A gain peak (mostly the rock of CH3 bonded to O) in the infrared difference spectrum (after less before, reacting groups only, field normal to the surface, 20 cm-1 line width) of the step Si-H* + Si(nPr)(OMe)3 → Si-Si(nPr)(OMe)2* + MeOH on H-terminated Si(100)-(2×1) (one H per dimer atom) (cell covering 1.2 square nanometres) was studied in r2SCAN+rVV10 (remark: not checked against measurements; the product may have lower forms), where its gain in integrated IR intensity per cell, taken as that of one line of matching height equals 1.5 km/mol. Within r2SCAN-D4/SMD//B3LYP-D4, the aqueous cleavage of the Mo-O bond of MoO2(OH)-OMoO2OH (a cluster model of MoO3) by water (4 further explicit waters, in pure water, hydrolysis) (remark: this method missed its lab check; the change with temperature is unreliable; the metal has fewer neighbors than in many solids, so may react far more easily than its film; the metal may hold too few waters; ωB97M-V's barriers on metals are below measured ones; forms with a further bridge, which can be much lower, were left out) is found to have a log10 of the pseudo-first-order Eyring rate constant per bond in s⁻¹ at 80 °C in pure water of 10.3 and a log10 of the pseudo-first-order Eyring rate constant per bond in s⁻¹ at 160 °C in pure water of 9.2. Within r2SCAN + harmonic transition-state theory, V_O near the a-SiO2/β-Ga2O3(-201) interface (1.2 Å into the β-Ga2O3 from interface 2, total charge +1, reaction: H in the O vacancy → the vacancy + H on a nearby anion) (remark: one path at one site in one model; may include a change elsewhere in the stack; only H's modes are counted; no tunnelling; not checked against measurements) is found to have a deuterium kinetic isotope effect (k_H/k_D) on the forward rate constant at 125 °C of 2.1, a deuterium kinetic isotope effect (k_H/k_D) on the forward rate constant at 400 °C of 1.7, a factor by which the reverse reaction is faster with hydrogen than with deuterium at 125 °C of 3.4 and a factor by which the reverse reaction is faster with hydrogen than with deuterium at 400 °C of 2.1. Within DFT-r2SCAN, diffusion of interstitial Re in hexagonal AlCTi2 [P63/mmc] (remark: not checked against measurements) is found to have a migration barrier within the (001) plane of 0.83 eV, an upper bound on the migration barrier for three-dimensional diffusion of 7.13 eV and a solution energy at the highest saddle point, relative to bulk Re of 2.48 eV. Within HSE06 on r2SCAN geometries, an In atom (neighbours O at 2.04, 2.09, 2.30 and 2.37 Å; H at 1.73 Å; nearest metal In at 3.34 Å; 1.73 Å from the defect) at an O vacancy holding two H (charge 0; as two H on metals; the missing O was bonded to 3 In; nearest metals In at 1.9 Å, In at 2.1 Å, In at 2.3 Å, In at 3.1 Å and Ga at 3.4 Å) in amorphous indium gallium zinc oxide with an atomic ratio of In:Ga:Zn = 2:1:1 (remark: such values missed their lab check, which had only other elements; a learned potential made the glass) is found to have a C_Q (e²qQ/h) of ¹¹⁵In of -398 MHz and an asymmetry parameter of the nuclear quadrupole interaction of 0.85. Within ωB97M-V/SMD//B3LYP-D4, the first intermediate in the aqueous oxidation of the Si-Si bond of Si(SiH3)F2-SiH3 (a cluster model of silicon) by H2O2 (1 further explicit water, etchant at 1 mol/L, multistep oxidation; at this point: adduct) is found to have a Wiberg bond order (WBO) of the silicon–silicon bond to the leaving group of 0.94, an IAO net charge q(Si) of the central atom of 1.12 e, a leaving-silicon IAO charge of 0.35 e and a Si-O WBO (newly formed bond) of 0.50. Within r2SCAN+rVV10//rev-vdW-DF2, Ir(100) with adsorbed CHCC(O)O (remark: the same calculation in rev-vdW-DF2 missed its lab check) is found to have an energy of formation from CH4(g), H2O(g) and H2(g) of 3.94 eV. water-induced Ga–N bond scission in aqueous Ga(OH)F(H2O)-NHGa(OH)2(H2O) (a molecular model of GaN) (3 extra explicit H2O, pure water, hydrolysis reaction) was studied in ωB97M-V/SMD//B3LYP-D4 (remark: this method missed its lab check; the metal has fewer neighbors than in many solids, so may react far more easily than its film; the metal may hold too few waters; ωB97M-V's barriers on metals are below measured ones; forms with a further bridge, which can be much lower, were left out), where its gas-phase ΔE_el part of the activation Gibbs energy at 25 °C equals 70.7 kJ/mol, its solvation contribution to the Gibbs free energy of activation (implicit solvent, 25 °C) equals -12.3 kJ/mol, its ZPE contribution to ΔG‡ at 25 °C equals -6.1 kJ/mol, its ΔH‡_thermal (25 °C, excl. ZPE) equals -1.4 kJ/mol and its −TΔS‡ at 25 °C equals 2.6 kJ/mol. The reaction Ga-O + H2 → Ga-H + H-O of one molecule with one Ga-O bond in Ga2O3 with an amorphous structure (minimum over the sampled bonds of this type) was studied in r2SCAN+rVV10 (remark: barely checked against measurements; a learned potential made the glass; probably about 0.2 eV too low, to judge by coupled cluster on molecules; the search is unsure in glasses with a metal; reducing the cations instead may be far more favourable; includes a lasting rearrangement of the glass), where its energy of the activated complex relative to the free gas and the bare glass equals 0.39 eV. Within optB88-vdW//rev-vdW-DF2, NO adsorbed on CH2CHCH2-precovered Mo(110) with 2.7 CH2CHCH2 per nm² (1.12 nm² of surface per periodic cell) (remark: the same calculation in rev-vdW-DF2 missed its lab check on clean surfaces) is found to have an E_ads (negative if bound) of -3.82 eV and a change in adsorbate binding energy from the clean surface (positive = weakened, negative = strengthened) of -0.02 eV. the aqueous cleavage of the Ge-O bond of GeH(GeH3)2-OH (a cluster model of germanium) by F⁻ (1 M etchant, 3 more waters treated explicitly, associative channel) was studied in ωB97M-V/SMD//B3LYP-D4 (remark: this method missed its lab check), where its gas-phase ΔE_el part of the activation Gibbs energy at 25 °C equals -20.0 kJ/mol, its solvation contribution to the Gibbs free energy of activation (implicit solvent, 25 °C) equals 48.1 kJ/mol, its ZPE contribution to ΔG‡ at 25 °C equals -2.0 kJ/mol and its ΔH‡_thermal (25 °C, excl. ZPE) equals -3.2 kJ/mol. Within DFT-r2SCAN, a Zn-for-Ga substitution complexed with an As monovacancy in zinc-blende gallium(III) arsenide (charge-state-specific ground-state geometry) is found to have a (2+/0) charge transition level above the VBM of 0.05 eV, a pressure coefficient of the (+2/0) transition level relative to the valence band maximum of -94 meV/GPa and a pressure coefficient of E_C − ε(+2/0) of 205 meV/GPa. Within DFT-r2SCAN, H interstitial close to the Ge(001)/HfO2 interface (0.2 Å into the Ge from interface 1, the upper (001) face of Ge against HfO2, bonded to 1 O at charge +1, bonded to 1 O at charge -1) (remark: one site in one model; includes a wider rearrangement of the stack; its rebonding leaves an atom further out short of a bond; the H stays a proton, with its electrons on the stack's own atoms; the same calculation in HSE06 missed its lab check) is found to have an effective U for charge state 0 of -3.63 eV. Within G0W0@ωB97X-D3(BJ)//ωB97X-D3(BJ), gaseous Ni(CO)3(PF3) (name: tricarbonyl(trifluorophosphine)nickel) (remark: not checked against measurements) is found to have an IE of occupied level 13, numbered from the top with degenerate levels merged of 22.6 eV, an IE of occupied level 14, numbered from the top with degenerate levels merged of 35.4 eV, an IE of occupied level 15, numbered from the top with degenerate levels merged of 38.3 eV and an IE of occupied level 16, numbered from the top with degenerate levels merged of 39.7 eV. an extra F atom in amorphous Ir45Ta55 (in one cell, at the highest saddle of the easiest endless path, with nearby atoms Ta 2.06, Ta 2.07, Ta 2.10, Ta 2.43 Å away) was studied in DFT-r2SCAN (remark: a learned potential made the glass), where its F Bader charge equals -0.85 e, its partial atomic volume Ω_F (rough estimate) equals 12.6 Å^3 and its Δr_max over all host atoms (found for Ta) equals 0.45 Å. A surface O atom (bonded to Ti, and to Ti of the adsorbate; 0.4 Å above the adsorbate-free surface's top heavy atom) beside the adsorbed product of the step O-TiCl3* + H2O → O-TiCl2(OH)* + HCl (earlier: TiCl4 binds at O-H and loses Cl as HCl) on hydroxylated anatase TiO2(001) surface (4.7 terminal OH/nm²) (adsorbate coverage of 0.78 per nm²) was studied in HSE06 ΔSCF on r2SCAN+rVV10 geometries (remark: its lab check passed, but had no case like this; the real surface's full reconstruction is left out; the product may have lower forms), where its O 1s core-level binding energy (CLBE, from the surface's pre-adsorption vacuum level, aligned to one measured peak) equals 535.83 eV and its binding energy offset of the oxygen 1s photoemission peak from the substrate's own peak equals 0.07 eV. the wet-etch step in which OH⁻ cleaves the Si-O bond of Si(GeH3)3-OH, a cluster representing SiGe, in aqueous solution (1 M etchant, 3 more waters treated explicitly, associative channel) was studied in LC-ωPBE-D3(BJ)/SMD//B3LYP-D4 (remark: this method missed its lab check), where its ΔG of the reactant complex vs. separated reactants (25 °C) equals -11.9 kJ/mol, its first transition-state free energy with respect to infinitely separated reactants (silicon–oxygen bond formation and hydrogen transfer, 25 °C) equals 39.1 kJ/mol, its ΔG of the adduct intermediate with respect to the separate reactants at 25 °C equals 19.2 kJ/mol, its free energy of the second transition state (Si–O bond breaking and hydrogen transfer) with respect to the isolated reactants at 25 °C equals 46.6 kJ/mol and its ΔG of the product complex vs. separated reactants (25 °C) equals -11.4 kJ/mol. An O atom (bonded to 4 In; 3.20 Å from the defect) at interstitial H (charge -1; as a hydroxyl; nearest metals In at 2.5 Å, In at 2.6 Å, In at 2.6 Å, In at 2.7 Å and In at 3.0 Å) in glassy In2O3 was studied in DFT-r2SCAN (remark: such values missed their lab check; a learned potential made the glass; it may ionize in a larger cell; metals trap two of the electrons, and in HSE06 such forms are almost never as stable as charge +1; includes a lasting rearrangement of the glass), where its oxygen-17 quadrupolar coupling C_Q equals 1.31 MHz and its asymmetry parameter of the nuclear quadrupole interaction equals 0.57. Within LAK on r2SCAN geometries, an O atom (bonded to 1 Ga and 3 Zn at 1.84 to 2.22 Å) in amorphous Ga-Zn oxide (Ga:Zn = 1:5) (defect-free, quenched sample 6) (remark: such values missed their lab check; a learned potential made the glass) is found to have an oxygen-17 quadrupolar coupling C_Q of 1.31 MHz. A surface Rh atom (bonded to 9 Rh, and to 2 C of the adsorbate; 0.2 Å above the adsorbate-free surface's top heavy atom) beside reacted Cr(CO)6 (split into C4CrO4 (on Rh) and 2 × CO (on Rh)) on adsorbate-free Rh (111) facet (adsorbate coverage of 1.01 per nm²) was studied in r2SCAN on r2SCAN+rVV10 geometries (remark: other products may be lower), where its Rh Bader charge (ground state) equals 0.11 e and its Bader charge of Rh with the core hole (hole charge included) equals 0.00 e. Within r2SCAN on HSE06 geometries, a Ti-for-Mg substitution complexed with an O monovacancy in cubic magnesia [Fm-3m] (charge -1, spin 3/2, about C4v symmetry, nucleus: Ti with 5 O at 2.23 to 2.36 Å, part of the defect and with the most spin) (remark: not checked against measurements) is found to have a C_Q(⁴⁷Ti) of 18.0 MHz. BaZrO3 [Pm-3m] (cubic perovskite structure, in tension along [111], other stresses relaxed) was studied in DFT-r2SCAN (remark: past the first instability in r2SCAN), where its length of the most stretched Ba–O bond at 22.5% tensile strain equals 3.395 Å, its length of the most stretched Ba–O bond at 25% tensile strain equals 3.445 Å, its length of the most stretched Ba–O bond at 27.5% tensile strain equals 3.496 Å, its length of the most stretched Ba–O bond at 30% tensile strain equals 3.548 Å, its length of the most stretched Ba–O bond at 32.5% tensile strain equals 3.600 Å and its length of the most stretched Ba–O bond at 35% tensile strain equals 3.652 Å. Within RPBE//rev-vdW-DF2, the reaction SiH3Cl* → SiH2Cl* + H* on Si-terminated CoSi2(111) precovered with 1.3 iPr-amd per nm² (1.49 nm² cell, iPr-amd: N,N'-diisopropylacetamidinate) (remark: DFT didn't follow the whole path) is found to have a reverse barrier referenced to the products adsorbed separately of 1.35 eV. A K-for-In substitution in ZB indium(III) phosphide (defect charge -2, K in a relaxed off-site position, scattering by free carriers excluded) was studied in PBEsol (partly with r2SCAN force constants) + T-matrix and Boltzmann transport (remark: the same calculation in r2SCAN missed its lab check on dopants that give free carriers; the defect's scattering is probably a little low), where its defect concentration at which κ_latt(300 K) is 10% below its defect-free value equals 6.6e+17 per cm³ and its defect concentration at which κ_latt(300 K) is 50% below its defect-free value equals 1.4e+19 per cm³. A P-for-Si substitution complexed with a Si monovacancy in 3C-silicon carbide (3C polytype, charge 0, spin 3/2, about Cs symmetry, nucleus: C with 3 Si at 1.84 Å, with the most spin) was studied in PBEsol on HSE06 geometries, where its isotropic ¹³C hyperfine coupling constant equals 33.2 MHz, its ¹³C anisotropic hyperfine parameter b (A∥ = a + 2b) equals 17.1 MHz and its integrated spin magnetization in the atom's Voronoi volume equals 0.605 electrons. A P-for-Si substitution complexed with Si on the Hf site in zircon-type hafnium orthosilicate (charge-state-specific ground-state geometry) was studied in DFT-HSE06 (remark: the supercell may bias an open shell's anisotropy; not checked against measurements), where its rate of change of formation energy with (001) in-plane biaxial tensile strain at charge 0 equals 37 meV/%, its strain derivative of the defect formation energy for uniaxial stress along [100] (tensile strain positive), charge state 0, minimum over defect orientations equals -29 meV/% and its rate of change of the formation energy with uniaxial-stress tensile strain along [100], q = 0, highest value over orientations equals 64 meV/%. Within ωB97X-D3(BJ), the gas-phase ligand exchange Rh(Me-amd)(CO)2 + AlCl3 → RhCl(CO)2 + Al(Me-amd)Cl2 (Me-amd: N,N'-dimethylacetamidinate) is found to have a reacting Rh-N bond length in reactant 1 of 2.07 Å, a Mayer bond index for the Rh-N bond that reacts in the first reactant of 0.93, a Hirshfeld atomic charge on rhodium in reactant 1 of 0.22 e, a r(Al-Cl) for the reacting bond of reactant 2 of 2.07 Å, a Mayer bond order (MBO) of the reactive Al–Cl bond in the second reactant of 1.27 and a Hirshfeld charge on Al in the second reactant of 0.54 e. amorphous Mo48Si12N40 (melt-quenched) was studied in r2SCAN on PBEsol geometries (remark: a learned potential made the glass), where its approx. PDOS_Mo(E_F)/ΣPDOS(E_F) equals 90 %, its approx. PDOS_Si(E_F)/ΣPDOS(E_F) equals 2 % and its approx. PDOS_N(E_F)/ΣPDOS(E_F) equals 8 %. the reaction SiH3Cl* → SiH3* + Cl* on Ru/Si-terminated CsCl-type RuSi(110) precovered with 7.2 Cl per nm² (0.97 nm² cell) was studied in optB88-vdW//rev-vdW-DF2 (remark: the same calculation in rev-vdW-DF2 missed its lab check on clean surfaces' barriers; the saddle has no imaginary mode on a rigid slab; the surface itself rearranges; the layer rearranges into a higher form than its reference, and a lower one may exist), where its reverse barrier referenced to the products adsorbed separately equals 0.61 eV, its transition-state energy relative to the gas-phase reactant equals 0.12 eV and its transition-state destabilization relative to the clean surface, both energies referenced to the gas (positive = less stable) equals 0.79 eV. the first transition state in the aqueous cleavage of the Si-O bond of SiF-O at a corner of the cube Si8O12, whose other corners bear H (a cluster model of SiO2) by OH⁻ (3 further explicit waters, etchant at 1 mol/L, associative path; at this point: Si-O forms) was studied in B3LYP-D4/C-PCM, where its internuclear distance of the scissile Si–O bond to the leaving group equals 1.616 Å, its magnitude of the imaginary wavenumber equals 86 cm^-1, its internuclear distance of the nascent Si–O bond equals 2.755 Å and its angle between the incoming and leaving groups at the reaction center equals 78 °. A K-for-Sn substitution complexed with H at an interstitial site in alpha-stannous oxide [P4/nmm] (defect charge of 0) was studied in DFT-r2SCAN, where its net atomic charge from Bader analysis for one Sn atom 4.8 Å from the center of the defect equals 1.31 e, its net atomic charge from Bader analysis for one Sn atom 5.3 Å from the center of the defect equals 1.31 e and its net atomic charge from Bader analysis for one O atom 5.6 Å from the center of the defect equals -1.31 e. Within LAK on r2SCAN geometries, an O atom (bonded to 1 In, 1 Ga and 2 Zn at 1.87 to 2.15 Å) in amorphous indium gallium zinc oxide with an atomic ratio of In:Ga:Zn = 5:1:6 (pristine structure from quench run 5) (remark: such values missed their lab check; a learned potential made the glass) is found to have an oxygen-17 quadrupolar coupling C_Q of 1.58 MHz.